- reaction Mo(CH2CHCH2)Cp(CO)2* → Mo(CH2CHCH)Cp(CO)2* + H* on Mo(110) precovered with 4.6 O per nm², 1.75 nm² cell: harmonic transition-state theory on RPBE//rev-vdW-DF2 (remark: any barrier to entering the layer is left out; may be too fast, as any rise to the separated fragments isn't counted) log10 of the reaction probability per collision from the gas (300 °C, if the layer doesn't block it) 0.0
- reaction Ru(CH2CHCHCH2)(PhEt)* → Ru(CH2CHCHCH2)* + PhEt* on Ru(10-15) precovered with 1.2 PhEt per nm², 1.69 nm² cell, PhEt: ethylbenzene: harmonic transition-state theory on optB88-vdW//rev-vdW-DF2 (remark: the same calculation in rev-vdW-DF2 missed its lab check on clean surfaces' barriers; the barrier may be too high, as the path starts above the reactants' lowest state; the saddle has no imaginary mode on a rigid slab; may be too fast, as any rise to the separated fragments isn't counted) log10 of the reaction probability per collision from the gas (300 °C, if the layer doesn't block it) 0.0
- reaction Ni(EtCp)2* → Ni(cyclo[C(CHCH3)CHCHCHCH])(EtCp)* + H* on Ni/Si-terminated NiSi(111) precovered with 2.6 H per nm², 1.54 nm² cell: harmonic transition-state theory on r2SCAN+rVV10//rev-vdW-DF2 (remark: the same calculation in rev-vdW-DF2 missed its lab check on clean surfaces' barriers; any barrier to entering the layer is left out; may be too fast, as any rise to the separated fragments isn't counted) log10 of the reaction probability per collision from the gas (300 °C, if the layer doesn't block it) -0.8
- N(CH3)2 dissociation step Al(N(CH3)2)3* → Al(N(CH3)2)2* + N(CH3)2* on Al-terminated RuAl(100), Cl precoverage 5.0 nm⁻², 1.61 nm² cell: harmonic transition-state theory on r2SCAN+rVV10//rev-vdW-DF2 (remark: the same calculation in rev-vdW-DF2 missed its lab check on clean surfaces' barriers; the layer rearranges into a higher form than its reference, and a lower one may exist; any barrier to entering the layer is left out; may be too fast, as any rise to the separated fragments isn't counted) log10 of the reaction probability per collision from the gas (300 °C, if the layer doesn't block it) 0.0
- elementary reaction Ti(CH3)Cl3* → Ti(CH2)Cl3* + H* on the Si-terminated (111) surface of C54-phase TiSi2 at a preadsorbed Cl coverage of 10.3 nm⁻², 1.36 nm² cell: harmonic transition-state theory on optB88-vdW//rev-vdW-DF2 (remark: the same calculation in rev-vdW-DF2 missed its lab check on clean surfaces' barriers; the layer has a lower arrangement that the search missed; the surface itself rearranges; counts from the reactant's rearranged layer; the top may be too high, as its layer is in a higher form than the reactant's; may include a further rebuilding of the surface; may be too fast, as any rise to the separated fragments isn't counted) log10 of the reaction probability per collision from the gas (300 °C, if the layer doesn't block it) -15.3
- decomposition of Co(CO)3(NO)* to Co(CO)3* + NO* on CH3-covered Co/Si-terminated CoSi(100) at 5.1 CH3/nm², 1.17 nm² cell: harmonic transition-state theory on rev-vdW-DF2 (remark: this method missed its lab check on clean surfaces' barriers; the barrier may be too high, as the path starts above the reactants' lowest state; the saddle has no imaginary mode on a rigid slab; the surface itself rearranges; the layer rearranges into a higher form than its reference, and a lower one may exist; any barrier to entering the layer is left out; may be too fast, as any rise to the separated fragments isn't counted; further bonds break past the saddle) log10 of the reaction probability per collision from the gas (300 °C, if the layer doesn't block it) 0.0
- surface reaction RhH(CO)4_ads → RhH(CO)3_ads + CO_ads on Rh(111) with an O precoverage of 7.9 × 10¹⁴ atoms/cm², 1.01 nm² cell: harmonic transition-state theory on optB88-vdW//rev-vdW-DF2 (remark: the same calculation in rev-vdW-DF2 missed its lab check on clean surfaces' barriers; the layer rearranges into a higher form than its reference, and a lower one may exist; the search may have missed a lower arrangement of the layer; no saddle, and the path may rise further; may be too fast, as any rise to the separated fragments isn't counted) log10 of the reaction probability per collision from the gas (300 °C, if the layer doesn't block it) 0.0
- reaction Ir(MeCp)(cod)* → Ir(cod)* + (MeCp)* on Ir(211) precovered with 7.7 NH per nm², 1.82 nm² cell, cod: 1,5-cyclooctadiene: harmonic transition-state theory on rev-vdW-DF2 (remark: this method missed its lab check on clean surfaces' barriers; any barrier to entering the layer is left out; may be too fast, as any rise to the separated fragments isn't counted) log10 of the reaction probability per collision from the gas (300 °C, if the layer doesn't block it) -5.8
- the reaction WO2Cl2* → WO2Cl* + Cl* on Si-terminated tetragonal WSi2(112) precovered with 5.6 I per nm², 1.24 nm² cell: harmonic transition-state theory on rev-vdW-DF2 (remark: this method missed its lab check on clean surfaces' barriers; the saddle has no imaginary mode on a rigid slab; the surface itself rearranges; counts from the reactant's rearranged layer; the top may be too high, as its layer is in a higher form than the reactant's; may include a further rebuilding of the surface; may be too fast, as any rise to the separated fragments isn't counted) log10 of the reaction probability per collision from the gas (300 °C, if the layer doesn't block it) -0.9
- reaction Ni(iPr-amd)2* → Ni(iPr-amd)* + iPr-amd* on Al/Ni-terminated NiAl(110) precovered with 8.5 H per nm², 1.64 nm² cell, iPr-amd: N,N'-diisopropylacetamidinate: harmonic transition-state theory on rev-vdW-DF2 (remark: this method missed its lab check on clean surfaces' barriers; the barrier may be far too high, as the path may not begin at the reactant's lowest pose; the surface itself rearranges; any barrier to entering the layer is left out; DFT didn't follow the whole path; may be too fast, as any rise to the separated fragments isn't counted) log10 of the reaction probability per collision from the gas (300 °C, if the layer doesn't block it) -1.1
- the reaction Si3H8* → SiH3SiHSiH3* + H* on Si-terminated CoSi2(111) precovered with 3.6 CO per nm², 1.12 nm² cell: harmonic transition-state theory on rev-vdW-DF2 (remark: this method missed its lab check on clean surfaces' barriers; any barrier to entering the layer is left out) log10 of the reaction probability per collision from the gas (300 °C, if the layer doesn't block it) -4.6
- dissociation Ni(CH2CHCH2)2* → Ni(CH2CHCH2)(CH2CHCH)* + H* on the Ni-terminated δ-Ni2Si(100) surface (axis setting b < a < c) precovered with 22.9 Ni atoms per nm², 1.05 nm² cell: harmonic transition-state theory on r2SCAN+rVV10//rev-vdW-DF2 (remark: the same calculation in rev-vdW-DF2 missed its lab check on clean surfaces' barriers; may include the slab's own magnetism; the program warned about an electronic state; may be too fast, as any rise to the separated fragments isn't counted) log10 of the reaction probability per collision from the gas (300 °C) 0.0
- reaction Pt(CH2CHCH2)2* → Pt(CH2CHCH2)(CH2CHCH)* + H* on Si-terminated PtSi(011) (axes b < a < c) precovered with 3.8 CH2CHCH2 per nm², 1.58 nm² cell: harmonic transition-state theory on optB88-vdW//rev-vdW-DF2 (remark: the same calculation in rev-vdW-DF2 missed its lab check on clean surfaces' barriers; the layer rearranges into a higher form than its reference, and a lower one may exist; any barrier to entering the layer is left out; may be too fast, as any rise to the separated fragments isn't counted) log10 of the reaction probability per collision from the gas (300 °C, if the layer doesn't block it) 0.0
- reaction NiCp(NO)* → Ni(NO)* + (Cp)* on Si-terminated NiSi2(111) precovered with 7.8 H per nm², 1.15 nm² cell: harmonic transition-state theory on RPBE//rev-vdW-DF2 (remark: the layer rearranges into a higher form than its reference, and a lower one may exist; the path may rise further; only an estimate, as no saddle converged; may be too fast, as any rise to the separated fragments isn't counted) log10 of the reaction probability per collision from the gas (300 °C, if the layer doesn't block it) -25.8